Calculated properties

Within PBEsol on r²SCAN geometries, W impurity in Mo2N (space group I41/amd) (rich limits from the elemental reference phases or the onset of spontaneous vacancy formation, neglecting secondary compound phases) (remark: the same calculation in r2SCAN missed its lab check; the host's order may not be its lowest; the perfect host can distort, which makes this less sure; may not be converged with the cell's size; this route is in doubt) is found to have an equilibrium activation energy Q for diffusion via Mo vacancies in the Mo-rich limit, measured from its lowest-energy site of 3.30 eV and a N-rich equilibrium activation enthalpy of diffusion via V_Mo, with its most stable site as the zero of energy of 3.00 eV.
Within RPBE on r²SCAN geometries, dissolved W in Mo2C (space group Pbcn) (rich limits set by the pure elements or spontaneous vacancies, ignoring other compounds) (remark: the same calculation in r2SCAN missed its lab check) is found to have an equilibrium activation energy Q for diffusion via Mo vacancies in the Mo-rich limit, measured from its lowest-energy site of 5.08 eV and a C-rich equilibrium activation enthalpy of diffusion via V_Mo, with its most stable site as the zero of energy of 4.81 eV.